## wurtzite AlAs in P63mc, -1.5% biaxial strain in the (0001) plane
GFN1-xTB (tight binding) results
total energy per atom referenced to zero strain: 4.361 meV per atom
mean in-plane normal stress in the tension-positive convention: -2.206 GPa

## α-AlF3 in R-3c
PBE results
calculated bandgap energy: 7.55 eV
observed: band gap 11.0 eV (approximate value)

## ordered PtGe0.5Si0.5 in #26
PBEsol results
density of states within about 0.4 eV of the Fermi energy: 0.259 states/eV per atom

## BiTi3 in #194
SevenNet-l3i5 (machine-learned potential) results
atomic volume: 18.8 A^3/atom

## O2PbSnSr6 in #123, uniaxial [100] strain of +1%
MACE-MPA-0+D3(BJ) (machine-learned potential) results
total energy per atom referenced to zero strain: 0.666 meV per atom
uniaxial stress (tension positive): 0.784 GPa

## PtSSe in #156
optB86b-vdW results
enthalpy of formation: -0.42 eV per atom

## tetragonal calcium carbide
PBE results
calculated minimum vertical band gap: 2.388 eV

## lanthanum fluorosulfide in #129
PBEsol results
enthalpy of formation: -3.16 eV per atom

## hexagonal GePd2, (10-10) in-plane biaxial strain of +4.5%, no out-of-plane cell relaxation
WC results
density of states within about 0.2 eV of the Fermi energy: 0.263 states/eV per atom

## ordered BiBr0.5I0.5Cl2, 2D sheet, in-plane εxx = εyy = +0.5%
PBEsol results
electron effective mass m*: 0.68 m0

## In3O6Sc in #146
PET-OMat-S (machine-learned potential) results
K0: 154 GPa

## Ba2InO6P in #123, lattice fixed to that of Ba2InVO6
r²SCAN results
calculated minimum vertical band gap: 1.853 eV

## CeCu2SiGe in I4mm
PBEsol results
atomic volume: 16.3 A^3/atom

## IrNiSi2Ti2 in #11, uniaxial [001] strain of -0.75%
PBE results
maximum distance from Si to its first-shell neighbors: 2.695 Å
⟨ε⊥⟩: 0.252 %

## SSeSn in #12
PBE results
hole eff. mass (directional harmonic avg.): 0.749 m0

## Ba3O7OsZr in #107
SevenNet-0 (machine-learned potential) results
atomic volume: 15.9 A^3/atom

## Co5CuNi2 in #156
r²SCAN results
density of states within about 0.2 eV of the Fermi energy: 0.762 states/eV per atom
spin polarisation of the electronic states near the Fermi level: -64.99 %
maximum local spin moment: 1.899 μ_B

## ClFNa6O8Se2 in #225
SevenNet-l3i5 (machine-learned potential) results
vL (polycrystal): 4.837 km/s
polycrystalline transverse sound velocity: 2.706 km/s
Debye temperature derived from elastic moduli: 355.4 K

## Cs2Sn2Cl3Br3 in P4mm, +0.8% uniaxial strain along [100]
SevenNet-l3i5 (machine-learned potential) results
atomic volume: 38.5 A^3/atom

## Al2AsBi in #156, lattice fixed to that of Al2AsSb
HSEsol results
calculated minimum vertical band gap: 0.259 eV

## KO6ScZr2 in #123
optB88-vdW results
enthalpy of formation: -3.33 eV per atom

## alpha-lead(II) fluoride
GLLB-SC results
calculated bandgap energy: 6.95 eV
observed: PbF2 (cubic, Fm-3m): band gap 5.0 eV

## ε-iron monosilicide
PBEsol results
density: 6.444 g/cm3
average nearest-neighbour interatomic distance: 2.269 Å
a-axis lattice constant: 4.423 Å
average distance from the Fe site to its 13 nearest neighbors: 2.530 Å
observed: density 6.21 g/cm³ (cubic), a = 4.49 Å (cubic)

## CaCdO3Zn in #156
PBE+D3 results
calculated minimum vertical band gap: 0.677 eV